Calculations on Rh2CuZn3 (Cmmm) with DFT-r2SCAN yield an intraband plasma frequency of 4.78 eV, an rms Fermi velocity ⟨v_F²⟩^(1/2) of 8.23 ×10⁵ m/s, a resistivity–mean free path product (ρλ) of 18.6 ×10⁻¹⁶ Ω m², a plasma frequency along the direction where it is lowest of 4.45 eV, a maximum Drude plasma frequency of 5.00 eV and a resistivity scaling figure of merit ρλ for the best axis of 16.8 ×10⁻¹⁶ Ω m².
Calculations on tetragonal ScZrFeNi (P4mm) with DFT-r2SCAN yield an intraband plasma frequency of 4.78 eV, an rms Fermi velocity ⟨v_F²⟩^(1/2) of 5.03 ×10⁵ m/s, a resistivity–mean free path product (ρλ) of 11.4 ×10⁻¹⁶ Ω m², a plasma frequency along the direction where it is lowest of 4.43 eV, a maximum Drude plasma frequency of 4.95 eV and a resistivity scaling figure of merit ρλ for the best axis of 10.4 ×10⁻¹⁶ Ω m².
Calculations on tetragonal La2Pd4Zn3Sn (P-4m2) with DFT-r2SCAN yield an intraband plasma frequency of 4.04 eV, an rms Fermi velocity ⟨v_F²⟩^(1/2) of 4.66 ×10⁵ m/s, a resistivity–mean free path product (ρλ) of 15.4 ×10⁻¹⁶ Ω m², a plasma frequency along the direction where it is lowest of 2.66 eV, a maximum Drude plasma frequency of 4.58 eV and a resistivity scaling figure of merit ρλ for the best axis of 12.0 ×10⁻¹⁶ Ω m².
With DFT-r2SCAN, we obtain for hexagonal La3Fe13B2 (P6/mmm) an intraband plasma frequency of 2.81 eV, an rms Fermi velocity ⟨v_F²⟩^(1/2) of 2.77 ×10⁵ m/s, a resistivity–mean free path product (ρλ) of 21.7 ×10⁻¹⁶ Ω m², a plasma frequency along the direction where it is lowest of 2.52 eV, a maximum Drude plasma frequency of 3.32 eV and a resistivity scaling figure of merit ρλ for the best axis of 20.7 ×10⁻¹⁶ Ω m².
With DFT-r2SCAN, we obtain for hexagonal YHf (P-6m2) an intraband plasma frequency of 3.43 eV, an rms Fermi velocity ⟨v_F²⟩^(1/2) of 2.96 ×10⁵ m/s, a resistivity–mean free path product (ρλ) of 13.5 ×10⁻¹⁶ Ω m², a plasma frequency along the direction where it is lowest of 3.38 eV, a maximum Drude plasma frequency of 3.46 eV and a resistivity scaling figure of merit ρλ for the best axis of 12.5 ×10⁻¹⁶ Ω m².
With DFT-r2SCAN, we obtain for Ti6Sb2S (P-62m) an intraband plasma frequency of 1.97 eV, an rms Fermi velocity ⟨v_F²⟩^(1/2) of 1.69 ×10⁵ m/s, a resistivity–mean free path product (ρλ) of 23.7 ×10⁻¹⁶ Ω m², a plasma frequency along the direction where it is lowest of 1.66 eV, a maximum Drude plasma frequency of 2.46 eV and a resistivity scaling figure of merit ρλ for the best axis of 15.4 ×10⁻¹⁶ Ω m².
Calculations on monoclinic Y6P2NS3 (C2/m) with DFT-r2SCAN yield an intraband plasma frequency of 3.43 eV, an rms Fermi velocity ⟨v_F²⟩^(1/2) of 5.50 ×10⁵ m/s, a resistivity–mean free path product (ρλ) of 24.4 ×10⁻¹⁶ Ω m², a plasma frequency along the direction where it is lowest of 3.24 eV, a maximum Drude plasma frequency of 3.65 eV and a resistivity scaling figure of merit ρλ for the best axis of 21.7 ×10⁻¹⁶ Ω m².
With DFT-r2SCAN, we obtain for ScWMo (Imma) an intraband plasma frequency of 5.40 eV, an rms Fermi velocity ⟨v_F²⟩^(1/2) of 4.43 ×10⁵ m/s, a resistivity–mean free path product (ρλ) of 8.08 ×10⁻¹⁶ Ω m², a plasma frequency along the direction where it is lowest of 5.29 eV, a maximum Drude plasma frequency of 5.54 eV and a resistivity scaling figure of merit ρλ for the best axis of 7.79 ×10⁻¹⁶ Ω m².
Calculations on tetragonal V2CrCoIr2Al2 (P-4m2) with DFT-r2SCAN yield an intraband plasma frequency of 2.27 eV, an rms Fermi velocity ⟨v_F²⟩^(1/2) of 2.58 ×10⁵ m/s, a resistivity–mean free path product (ρλ) of 26.3 ×10⁻¹⁶ Ω m², a plasma frequency along the direction where it is lowest of 2.06 eV, a maximum Drude plasma frequency of 2.37 eV and a resistivity scaling figure of merit ρλ for the best axis of 23.7 ×10⁻¹⁶ Ω m².
With DFT-r2SCAN, we obtain for HfTiMoRh (P4mm) an intraband plasma frequency of 4.45 eV, an rms Fermi velocity ⟨v_F²⟩^(1/2) of 3.99 ×10⁵ m/s, a resistivity–mean free path product (ρλ) of 11.1 ×10⁻¹⁶ Ω m², a plasma frequency along the direction where it is lowest of 4.07 eV, a maximum Drude plasma frequency of 4.63 eV and a resistivity scaling figure of merit ρλ for the best axis of 10.1 ×10⁻¹⁶ Ω m².
Calculations on LaNiRhGa (R3m) with DFT-r2SCAN yield an intraband plasma frequency of 3.86 eV, an rms Fermi velocity ⟨v_F²⟩^(1/2) of 4.55 ×10⁵ m/s, a resistivity–mean free path product (ρλ) of 16.3 ×10⁻¹⁶ Ω m², a plasma frequency along the direction where it is lowest of 2.93 eV, a maximum Drude plasma frequency of 4.25 eV and a resistivity scaling figure of merit ρλ for the best axis of 14.1 ×10⁻¹⁶ Ω m².
With r²SCAN+rVV10, we obtain for hexagonal U3ScSb5 (P63/mcm) an intraband plasma frequency of 2.55 eV, an rms Fermi velocity ⟨v_F²⟩^(1/2) of 3.29 ×10⁵ m/s, a resistivity–mean free path product (ρλ) of 33.9 ×10⁻¹⁶ Ω m², a plasma frequency along the direction where it is lowest of 1.54 eV, a maximum Drude plasma frequency of 3.85 eV and a resistivity scaling figure of merit ρλ for the best axis of 17.2 ×10⁻¹⁶ Ω m².
With DFT-r2SCAN, we obtain for monoclinic La3Cu2Al4 (C2/m) an intraband plasma frequency of 2.93 eV, an rms Fermi velocity ⟨v_F²⟩^(1/2) of 3.49 ×10⁵ m/s, a resistivity–mean free path product (ρλ) of 22.2 ×10⁻¹⁶ Ω m², a plasma frequency along the direction where it is lowest of 2.55 eV, a maximum Drude plasma frequency of 3.46 eV and a resistivity scaling figure of merit ρλ for the best axis of 16.2 ×10⁻¹⁶ Ω m².
With DFT-r2SCAN, we obtain for Sc2ZrS (R3m) an intraband plasma frequency of 2.96 eV, an rms Fermi velocity ⟨v_F²⟩^(1/2) of 3.04 ×10⁵ m/s, a resistivity–mean free path product (ρλ) of 17.5 ×10⁻¹⁶ Ω m², a plasma frequency along the direction where it is lowest of 2.87 eV, a maximum Drude plasma frequency of 3.01 eV and a resistivity scaling figure of merit ρλ for the best axis of 16.7 ×10⁻¹⁶ Ω m².
Calculations on CaLaNi6Pd2B2 (P6/mmm) with DFT-r2SCAN yield an intraband plasma frequency of 3.19 eV, an rms Fermi velocity ⟨v_F²⟩^(1/2) of 4.65 ×10⁵ m/s, a resistivity–mean free path product (ρλ) of 23.3 ×10⁻¹⁶ Ω m², a plasma frequency along the direction where it is lowest of 2.33 eV, a maximum Drude plasma frequency of 4.43 eV and a resistivity scaling figure of merit ρλ for the best axis of 12.5 ×10⁻¹⁶ Ω m².
With DFT-r2SCAN, we obtain for trigonal Ti8Ga2C3N3 (P-3m1) an intraband plasma frequency of 2.31 eV, an rms Fermi velocity ⟨v_F²⟩^(1/2) of 2.68 ×10⁵ m/s, a resistivity–mean free path product (ρλ) of 26.4 ×10⁻¹⁶ Ω m², a plasma frequency along the direction where it is lowest of 1.62 eV, a maximum Drude plasma frequency of 2.58 eV and a resistivity scaling figure of merit ρλ for the best axis of 21.2 ×10⁻¹⁶ Ω m².
Calculations on tetragonal Li3Pt2As (I41/amd) with DFT-r2SCAN yield an intraband plasma frequency of 3.92 eV, an rms Fermi velocity ⟨v_F²⟩^(1/2) of 5.73 ×10⁵ m/s, a resistivity–mean free path product (ρλ) of 19.6 ×10⁻¹⁶ Ω m², a plasma frequency along the direction where it is lowest of 3.26 eV, a maximum Drude plasma frequency of 4.21 eV and a resistivity scaling figure of merit ρλ for the best axis of 16.7 ×10⁻¹⁶ Ω m².
Calculations on monoclinic Zr4In5Ga2 (P2/m) with DFT-r2SCAN yield an intraband plasma frequency of 2.40 eV, an rms Fermi velocity ⟨v_F²⟩^(1/2) of 3.12 ×10⁵ m/s, a resistivity–mean free path product (ρλ) of 30.0 ×10⁻¹⁶ Ω m², a plasma frequency along the direction where it is lowest of 1.65 eV, a maximum Drude plasma frequency of 3.09 eV and a resistivity scaling figure of merit ρλ for the best axis of 21.6 ×10⁻¹⁶ Ω m².
Calculations on FrAuGa (Cmce) with DFT-r2SCAN yield an intraband plasma frequency of 0.75 eV, an rms Fermi velocity ⟨v_F²⟩^(1/2) of 4.55 ×10⁵ m/s, a resistivity–mean free path product (ρλ) of 405 ×10⁻¹⁶ Ω m², a plasma frequency along the direction where it is lowest of 0.74 eV, a maximum Drude plasma frequency of 0.77 eV and a resistivity scaling figure of merit ρλ for the best axis of 352 ×10⁻¹⁶ Ω m².
With DFT-r2SCAN, we obtain for orthorhombic La7Rh2Ge2 (Imm2) an intraband plasma frequency of 1.58 eV, an rms Fermi velocity ⟨v_F²⟩^(1/2) of 1.93 ×10⁵ m/s, a resistivity–mean free path product (ρλ) of 41.9 ×10⁻¹⁶ Ω m², a plasma frequency along the direction where it is lowest of 1.33 eV, a maximum Drude plasma frequency of 1.96 eV and a resistivity scaling figure of merit ρλ for the best axis of 28.5 ×10⁻¹⁶ Ω m².
With DFT-r2SCAN, we obtain for triclinic Zn4Ga4Al3 (P-1) an intraband plasma frequency of 8.54 eV, an rms Fermi velocity ⟨v_F²⟩^(1/2) of 12.2 ×10⁵ m/s, a resistivity–mean free path product (ρλ) of 8.88 ×10⁻¹⁶ Ω m², a plasma frequency along the direction where it is lowest of 7.47 eV, a maximum Drude plasma frequency of 10.17 eV and a resistivity scaling figure of merit ρλ for the best axis of 6.65 ×10⁻¹⁶ Ω m².
With DFT-r2SCAN, we obtain for monoclinic MnFeCo2Ga4 (C2/m) an intraband plasma frequency of 2.59 eV, an rms Fermi velocity ⟨v_F²⟩^(1/2) of 3.33 ×10⁵ m/s, a resistivity–mean free path product (ρλ) of 26.1 ×10⁻¹⁶ Ω m², a plasma frequency along the direction where it is lowest of 2.09 eV, a maximum Drude plasma frequency of 3.13 eV and a resistivity scaling figure of merit ρλ for the best axis of 17.9 ×10⁻¹⁶ Ω m².
Calculations on monoclinic Ta5Mo2 (C2/m) with DFT-r2SCAN yield an intraband plasma frequency of 6.03 eV, an rms Fermi velocity ⟨v_F²⟩^(1/2) of 5.49 ×10⁵ m/s, a resistivity–mean free path product (ρλ) of 7.81 ×10⁻¹⁶ Ω m², a plasma frequency along the direction where it is lowest of 4.60 eV, a maximum Drude plasma frequency of 7.32 eV and a resistivity scaling figure of merit ρλ for the best axis of 5.16 ×10⁻¹⁶ Ω m².
Calculations on tetragonal W2CoPt (I4/mmm) with DFT-r2SCAN yield an intraband plasma frequency of 5.28 eV, an rms Fermi velocity ⟨v_F²⟩^(1/2) of 5.05 ×10⁵ m/s, a resistivity–mean free path product (ρλ) of 10.9 ×10⁻¹⁶ Ω m², a plasma frequency along the direction where it is lowest of 3.93 eV, a maximum Drude plasma frequency of 5.84 eV and a resistivity scaling figure of merit ρλ for the best axis of 8.97 ×10⁻¹⁶ Ω m².
Calculations on La4NiIn (C2/c) with DFT-r2SCAN yield an intraband plasma frequency of 2.14 eV, an rms Fermi velocity ⟨v_F²⟩^(1/2) of 2.63 ×10⁵ m/s, a resistivity–mean free path product (ρλ) of 30.5 ×10⁻¹⁶ Ω m², a plasma frequency along the direction where it is lowest of 2.05 eV, a maximum Drude plasma frequency of 2.25 eV and a resistivity scaling figure of merit ρλ for the best axis of 27.6 ×10⁻¹⁶ Ω m².
With DFT-r2SCAN, we obtain for hexagonal Sc4C2BiP (P-6m2) an intraband plasma frequency of 4.28 eV, an rms Fermi velocity ⟨v_F²⟩^(1/2) of 8.58 ×10⁵ m/s, a resistivity–mean free path product (ρλ) of 25.2 ×10⁻¹⁶ Ω m², a plasma frequency along the direction where it is lowest of 0.08 eV, a maximum Drude plasma frequency of 5.24 eV and a resistivity scaling figure of merit ρλ for the best axis of 16.8 ×10⁻¹⁶ Ω m².
With DFT-r2SCAN, we obtain for tetragonal Ta5Ir4Au (P4/mmm) an intraband plasma frequency of 6.33 eV, an rms Fermi velocity ⟨v_F²⟩^(1/2) of 5.88 ×10⁵ m/s, a resistivity–mean free path product (ρλ) of 7.62 ×10⁻¹⁶ Ω m², a plasma frequency along the direction where it is lowest of 5.09 eV, a maximum Drude plasma frequency of 6.86 eV and a resistivity scaling figure of merit ρλ for the best axis of 6.27 ×10⁻¹⁶ Ω m².
With DFT-r2SCAN, we obtain for tetragonal Pd2Cu3 (P4/mmm) an intraband plasma frequency of 5.83 eV, an rms Fermi velocity ⟨v_F²⟩^(1/2) of 8.05 ×10⁵ m/s, a resistivity–mean free path product (ρλ) of 12.2 ×10⁻¹⁶ Ω m², a plasma frequency along the direction where it is lowest of 5.79 eV, a maximum Drude plasma frequency of 5.91 eV and a resistivity scaling figure of merit ρλ for the best axis of 12.0 ×10⁻¹⁶ Ω m².
Calculations on Sr4Pt2Bi5 (P2/m) with r²SCAN+rVV10 yield an intraband plasma frequency of 3.03 eV, an rms Fermi velocity ⟨v_F²⟩^(1/2) of 5.31 ×10⁵ m/s, a resistivity–mean free path product (ρλ) of 30.9 ×10⁻¹⁶ Ω m², a plasma frequency along the direction where it is lowest of 2.52 eV, a maximum Drude plasma frequency of 3.79 eV and a resistivity scaling figure of merit ρλ for the best axis of 21.4 ×10⁻¹⁶ Ω m².
Calculations on trigonal Fe2Zn (P-3m1) with DFT-r2SCAN yield an intraband plasma frequency of 6.53 eV, an rms Fermi velocity ⟨v_F²⟩^(1/2) of 6.15 ×10⁵ m/s, a resistivity–mean free path product (ρλ) of 8.35 ×10⁻¹⁶ Ω m² and a spin polarisation of the current of 58 %.
Calculations on rhombohedral Ir3Ga4 (R-3m) with DFT-r2SCAN yield an intraband plasma frequency of 5.32 eV, an rms Fermi velocity ⟨v_F²⟩^(1/2) of 6.06 ×10⁵ m/s, a resistivity–mean free path product (ρλ) of 11.6 ×10⁻¹⁶ Ω m², a plasma frequency along the direction where it is lowest of 3.84 eV, a maximum Drude plasma frequency of 5.93 eV and a resistivity scaling figure of merit ρλ for the best axis of 9.28 ×10⁻¹⁶ Ω m².
With DFT-r2SCAN, we obtain for monoclinic Zn6Ga2Al (C2/m) an intraband plasma frequency of 6.89 eV, an rms Fermi velocity ⟨v_F²⟩^(1/2) of 10.6 ×10⁵ m/s, a resistivity–mean free path product (ρλ) of 11.8 ×10⁻¹⁶ Ω m², a plasma frequency along the direction where it is lowest of 6.56 eV, a maximum Drude plasma frequency of 7.32 eV and a resistivity scaling figure of merit ρλ for the best axis of 10.7 ×10⁻¹⁶ Ω m².